fcc calcium / PBEsol + Boltzmann transport with electron-phonon scattering / phonon contribution to the electrical resistivity at 295 K 9.94 uOhm cm / electron mean free path λ at 295 K, from the ρλ product and the phonon-limited resistivity 12.6 nm
LiRuIn<sub>2</sub> (Fm-3m, #225) / RPBE + Boltzmann transport (remark: the same calculation in r2SCAN missed its lab check) / phonon contribution to the electrical resistivity at 295 K 11.9 uOhm cm / phonon contribution to the electrical resistivity at 373 K 15.3 uOhm cm / phonon contribution to the electrical resistivity at 673 K 28.0 uOhm cm
cubic Laves phase Al<sub>2</sub>Lu / PBEsol + Boltzmann transport (remark: the same calculation in r2SCAN missed its lab check) / phonon contribution to the electrical resistivity at 295 K 24.3 uOhm cm / phonon contribution to the electrical resistivity at 373 K 31.2 uOhm cm / phonon contribution to the electrical resistivity at 673 K 54.2 uOhm cm
B2 PdCu / RPBE + Boltzmann transport (remark: the same calculation in r2SCAN missed its lab check) / phonon contribution to the electrical resistivity at 295 K 4.45 uOhm cm / phonon contribution to the electrical resistivity at 373 K 5.35 uOhm cm / phonon contribution to the electrical resistivity at 673 K 8.34 uOhm cm